Q: What does PBEsol+DMFT at 600 K with a fixed double counting, paramagnetic give for Co7H (R-3m)?
A: The calculated paramagnetic-phase band gap from dynamical mean-field theory is 0.0 eV, the correlation-induced mass enhancement calculated with DMFT is 2.10, the Sommerfeld coefficient γ per formula unit from DMFT is 94.8 mJ/(mol K²), the largest unscreened (instantaneous) local moment along one axis within DMFT is 1.63 Bohr magnetons and the maximum persistent local magnetic moment along one axis in the paramagnetic state (DMFT) is 0.80 Bohr magnetons.

Q: What does PBEsol+DMFT at 300 K with a fixed double counting, paramagnetic give for inverse Heusler Ti2MnGa (double counting: fixed, bands: pbesol, kelvin: 300)?
A: The calculated paramagnetic-phase band gap from dynamical mean-field theory is 0.0 eV, the maximum persistent local magnetic moment along one axis in the paramagnetic state (DMFT) is 0.40 Bohr magnetons and the largest unscreened (instantaneous) local moment along one axis within DMFT is 2.44 Bohr magnetons.

Q: What does r2SCAN+DMFT at 600 K with J = 0 eV and a fixed double counting, paramagnetic give for VMo3S8 (P-6m2) (j: 0.0, double counting: fixed, bands: r2scan, kelvin: 600)?
A: The calculated paramagnetic-phase band gap from dynamical mean-field theory is 0.0 eV, the correlation-induced mass enhancement calculated with DMFT is 1.26, the Sommerfeld coefficient γ per formula unit from DMFT is 9.6 mJ/(mol K²), the maximum persistent local magnetic moment along one axis in the paramagnetic state (DMFT) is 0.22 Bohr magnetons and the largest unscreened (instantaneous) local moment along one axis within DMFT is 1.61 Bohr magnetons.

Q: What does PBEsol+DMFT at 600 K with a fixed double counting, paramagnetic give for NiPd3S (R-3c) (double counting: fixed, bands: pbesol, kelvin: 600)?
A: The calculated paramagnetic-phase band gap from dynamical mean-field theory is 0.0 eV, the correlation-induced mass enhancement calculated with DMFT is 1.88, the Sommerfeld coefficient γ per formula unit from DMFT is 21.9 mJ/(mol K²), the maximum persistent local magnetic moment along one axis in the paramagnetic state (DMFT) is 0.47 Bohr magnetons and the largest unscreened (instantaneous) local moment along one axis within DMFT is 1.04 Bohr magnetons.

Q: What does PBEsol+DMFT at 600 K with a fixed double counting, paramagnetic give for Co4NiIr5 (Amm2) (double counting: fixed, bands: pbesol, kelvin: 600)?
A: The calculated paramagnetic-phase band gap from dynamical mean-field theory is 0.0 eV, the correlation-induced mass enhancement calculated with DMFT is 1.79, the Sommerfeld coefficient γ per formula unit from DMFT is 75.3 mJ/(mol K²), the maximum persistent local magnetic moment along one axis in the paramagnetic state (DMFT) is 0.76 Bohr magnetons and the largest unscreened (instantaneous) local moment along one axis within DMFT is 1.66 Bohr magnetons.

Task: estimate the PBEsol+DMFT at 300 K with a fixed double counting, paramagnetic result for ScCoPdIn (P4/nmm) (double counting: fixed, bands: pbesol, kelvin: 300).
Answer: calculated paramagnetic-phase band gap from dynamical mean-field theory 0.0 eV, correlation-induced mass enhancement calculated with DMFT 2.24, Sommerfeld coefficient γ per formula unit from DMFT 24.1 mJ/(mol K²), maximum persistent local magnetic moment along one axis in the paramagnetic state (DMFT) 0.48 Bohr magnetons and largest unscreened (instantaneous) local moment along one axis within DMFT 1.50 Bohr magnetons

Q: What does r2SCAN+DMFT at 600 K with a fixed double counting, paramagnetic give for Co2Pd3Be4 (I4/mmm) (double counting: fixed, bands: r2scan, kelvin: 600)?
A: The calculated paramagnetic-phase band gap from dynamical mean-field theory is 0.0 eV.

Q: What does r2SCAN+DMFT at 600 K with a fixed double counting, paramagnetic give for Ti4Ta3Mn (Im-3m) (double counting: fixed, bands: r2scan, kelvin: 600)?
A: The calculated paramagnetic-phase band gap from dynamical mean-field theory is 0.0 eV, the correlation-induced mass enhancement calculated with DMFT is 1.50, the Sommerfeld coefficient γ per formula unit from DMFT is 53.6 mJ/(mol K²), the long-time local moment from DMFT is 1.76 Bohr magnetons and the instantaneous on-site magnetic moment m_inst (DMFT) is 2.63 Bohr magnetons.

Task: estimate the PBEsol+DMFT at 600 K with a fixed double counting, paramagnetic result for NbCrSn4 (F222) (double counting: fixed, bands: pbesol, kelvin: 600).
Answer: calculated paramagnetic-phase band gap from dynamical mean-field theory 0.0 eV, correlation-induced mass enhancement calculated with DMFT 1.95, Sommerfeld coefficient γ per formula unit from DMFT 20.8 mJ/(mol K²), maximum persistent local magnetic moment along one axis in the paramagnetic state (DMFT) 1.41 Bohr magnetons and largest unscreened (instantaneous) local moment along one axis within DMFT 2.46 Bohr magnetons

Task: estimate the PBEsol+DMFT at 600 K with a fixed double counting, paramagnetic result for Mg2HfMoCo4 (P4/mmm) (double counting: fixed, bands: pbesol, kelvin: 600).
Answer: calculated paramagnetic-phase band gap from dynamical mean-field theory 0.0 eV, correlation-induced mass enhancement calculated with DMFT 1.76, Sommerfeld coefficient γ per formula unit from DMFT 48.5 mJ/(mol K²), maximum persistent local magnetic moment along one axis in the paramagnetic state (DMFT) 0.45 Bohr magnetons and largest unscreened (instantaneous) local moment along one axis within DMFT 1.78 Bohr magnetons

Q: What does PBEsol+DMFT at 600 K with a fixed double counting, paramagnetic give for manganese disilicide (MnSi2) (Cmce) (double counting: fixed, bands: pbesol, kelvin: 600)?
A: The calculated paramagnetic-phase band gap from dynamical mean-field theory is 0.0 eV, the correlation-induced mass enhancement calculated with DMFT is 2.81, the Sommerfeld coefficient γ per formula unit from DMFT is 24.2 mJ/(mol K²), the maximum persistent local magnetic moment along one axis in the paramagnetic state (DMFT) is 1.07 Bohr magnetons and the largest unscreened (instantaneous) local moment along one axis within DMFT is 2.04 Bohr magnetons.

Q: What does PBEsol+DMFT at 600 K with a fixed double counting, paramagnetic give for Nb5Fe3 (Im-3m) (double counting: fixed, bands: pbesol, kelvin: 600)?
A: The calculated paramagnetic-phase band gap from dynamical mean-field theory is 0.0 eV, the correlation-induced mass enhancement calculated with DMFT is 2.07, the Sommerfeld coefficient γ per formula unit from DMFT is 43.3 mJ/(mol K²), the maximum persistent local magnetic moment along one axis in the paramagnetic state (DMFT) is 0.81 Bohr magnetons and the largest unscreened (instantaneous) local moment along one axis within DMFT is 1.92 Bohr magnetons.

Task: estimate the r2SCAN+DMFT at 600 K with a fixed double counting, paramagnetic result for Mg2Rh5ZnB2 (P4/mbm).
Answer: calculated paramagnetic-phase band gap from dynamical mean-field theory 0.0 eV, correlation-induced mass enhancement calculated with DMFT 1.10, Sommerfeld coefficient γ per formula unit from DMFT 6.9 mJ/(mol K²), largest unscreened (instantaneous) local moment along one axis within DMFT 1.14 Bohr magnetons and maximum persistent local magnetic moment along one axis in the paramagnetic state (DMFT) 0.04 Bohr magnetons

Q: What does r2SCAN+DMFT at 600 K with a fixed double counting, paramagnetic give for MgVMo3N6 (P-31m) (double counting: fixed, bands: r2scan, kelvin: 600)?
A: The calculated paramagnetic-phase band gap from dynamical mean-field theory is 0.0 eV, the correlation-induced mass enhancement calculated with DMFT is 1.50, the Sommerfeld coefficient γ per formula unit from DMFT is 11.1 mJ/(mol K²), the maximum persistent local magnetic moment along one axis in the paramagnetic state (DMFT) is 0.53 Bohr magnetons and the largest unscreened (instantaneous) local moment along one axis within DMFT is 1.76 Bohr magnetons.

Task: estimate the PBEsol+DMFT at 600 K with a fixed double counting, paramagnetic result for Ti3Si (I-42m) (double counting: fixed, bands: pbesol, kelvin: 600).
Answer: calculated paramagnetic-phase band gap from dynamical mean-field theory 0.0 eV, correlation-induced mass enhancement calculated with DMFT 1.23, Sommerfeld coefficient γ per formula unit from DMFT 15.6 mJ/(mol K²), maximum persistent local magnetic moment along one axis in the paramagnetic state (DMFT) 0.24 Bohr magnetons and largest unscreened (instantaneous) local moment along one axis within DMFT 1.67 Bohr magnetons

Task: estimate the PBEsol+DMFT at 600 K with a fixed double counting, paramagnetic result for Dy2Mo3Si4 (P2_1/c) (remark: 4f levels left out; 4f moments left out).
Answer: calculated paramagnetic-phase band gap from dynamical mean-field theory 0.0 eV, correlation-induced mass enhancement calculated with DMFT 1.10, Sommerfeld coefficient γ per formula unit from DMFT 7.6 mJ/(mol K²), instantaneous on-site magnetic moment m_inst (DMFT) 1.77 Bohr magnetons and long-time local moment from DMFT 0.10 Bohr magnetons

Task: estimate the PBEsol+DMFT at 600 K with a fixed double counting, paramagnetic result for MgFeRu (Imma) (double counting: fixed, bands: pbesol, kelvin: 600).
Answer: calculated paramagnetic-phase band gap from dynamical mean-field theory 0.0 eV, maximum persistent local magnetic moment along one axis in the paramagnetic state (DMFT) 2.00 Bohr magnetons and largest unscreened (instantaneous) local moment along one axis within DMFT 2.42 Bohr magnetons

Task: estimate the r2SCAN+DMFT at 600 K with a fixed double counting, paramagnetic result for FeB3 (C2/m).
Answer: calculated paramagnetic-phase band gap from dynamical mean-field theory 0.0 eV, largest unscreened (instantaneous) local moment along one axis within DMFT 1.83 Bohr magnetons and maximum persistent local magnetic moment along one axis in the paramagnetic state (DMFT) 0.55 Bohr magnetons

Task: estimate the PBEsol+DMFT at 600 K with U = 4.2 eV and a fixed double counting, paramagnetic result for Y3V4Ni2 (Fddd) (u: 4.2, double counting: fixed, bands: pbesol, kelvin: 600).
Answer: calculated paramagnetic-phase band gap from dynamical mean-field theory 0.0 eV, correlation-induced mass enhancement calculated with DMFT 1.48, Sommerfeld coefficient γ per formula unit from DMFT 36.2 mJ/(mol K²), maximum persistent local magnetic moment along one axis in the paramagnetic state (DMFT) 0.79 Bohr magnetons and largest unscreened (instantaneous) local moment along one axis within DMFT 2.18 Bohr magnetons

Task: estimate the r2SCAN+DMFT at 600 K with a fixed double counting, paramagnetic result for YCoIn2 (P2/m) (double counting: fixed, bands: r2scan, kelvin: 600).
Answer: calculated paramagnetic-phase band gap from dynamical mean-field theory 0.0 eV and largest unscreened (instantaneous) local moment along one axis within DMFT 1.57 Bohr magnetons

Task: estimate the PBEsol+DMFT at 600 K with no U on the anions, paramagnetic result for La3NiAlS7 (P6_3) (double counting: following, bands: pbesol, kelvin: 600).
Answer: calculated paramagnetic-phase band gap from dynamical mean-field theory 1.9 eV, maximum persistent local magnetic moment along one axis in the paramagnetic state (DMFT) 1.71 Bohr magnetons and largest unscreened (instantaneous) local moment along one axis within DMFT 1.81 Bohr magnetons

Task: estimate the r2SCAN+DMFT at 600 K with a fixed double counting, paramagnetic result for Mn2Al3 (P4_132) (double counting: fixed, bands: r2scan, kelvin: 600).
Answer: calculated paramagnetic-phase band gap from dynamical mean-field theory 0.0 eV, maximum persistent local magnetic moment along one axis in the paramagnetic state (DMFT) 0.54 Bohr magnetons and largest unscreened (instantaneous) local moment along one axis within DMFT 2.08 Bohr magnetons
Measurements on Mn2Al3 (phase not stated) find a band gap of 0 eV (metallic, no gap).

Q: What does PBEsol+DMFT at 600 K with a fixed double counting, paramagnetic give for YThCoC2 (I4mm) (double counting: fixed, bands: pbesol, kelvin: 600)?
A: The calculated paramagnetic-phase band gap from dynamical mean-field theory is 0.0 eV, the correlation-induced mass enhancement calculated with DMFT is 2.48, the Sommerfeld coefficient γ per formula unit from DMFT is 44.9 mJ/(mol K²), the maximum persistent local magnetic moment along one axis in the paramagnetic state (DMFT) is 1.07 Bohr magnetons and the largest unscreened (instantaneous) local moment along one axis within DMFT is 1.69 Bohr magnetons.

Q: What does PBEsol+DMFT at 600 K with a fixed double counting, paramagnetic give for Nb3GaC (Cmcm)?
A: The calculated paramagnetic-phase band gap from dynamical mean-field theory is 0.0 eV, the correlation-induced mass enhancement calculated with DMFT is 1.10, the Sommerfeld coefficient γ per formula unit from DMFT is 6.4 mJ/(mol K²), the largest unscreened (instantaneous) local moment along one axis within DMFT is 1.71 Bohr magnetons and the maximum persistent local magnetic moment along one axis in the paramagnetic state (DMFT) is 0.10 Bohr magnetons.